MACE-MPA-0 (machine-learned potential) predicts that MnFe5Al4 [P4/mmm] has a bulk elastic modulus of 143 GPa.

PET-OMAD-S (machine-learned potential) gives ordered Na$_{0.5}$Li$_{0.5}$VS$_{2}$ [P-3m1] (fixed NaLiTa$_{2}$S$_{4}$ cell) a bulk elastic modulus of 56 GPa.

SevenNet-l3i5 (machine-learned potential) gives AgF$_{6}$Tc [R-3] a bulk elastic modulus of 10 GPa.

MACE-MPA-0 (machine-learned potential) predicts that Ir$_{5}$Zn$_{3}$ [Cmmm] has a bulk elastic modulus of 229 GPa.

SevenNet-0 (machine-learned potential) gives RbBaAs [P-62m] (on the lattice of KBaAs) a bulk elastic modulus of 27 GPa.

r2SCAN+D3(BJ) gives OSZr [Pnma] a bulk elastic modulus of 115 GPa.

GGA-PBEsol predicts that Nb3MoRu2 [P4/mmm] has a bulk elastic modulus of 248 GPa.

HSE06 hybrid DFT gives As$_{3}$Cd$_{2}$CsMg$_{2}$ [P-4m2] a bulk elastic modulus of 28 GPa.

PET-MAD-S 1.6 (machine-learned potential) gives Ga$_{3}$In$_{3}$PSb$_{5}$ [Pm] a bulk elastic modulus of 48 GPa.

GGA-PBEsol gives MoNb$_{11}$ [Cmmm] a bulk elastic modulus of 189 GPa.

GGA-PBEsol predicts that CaBe2Ge2-type Co$_{2}$P$_{2}$U has a bulk elastic modulus of 215 GPa.

r2SCAN meta-GGA predicts that Cl$_{6}$GaSb [R-3] has a bulk elastic modulus of 30 GPa.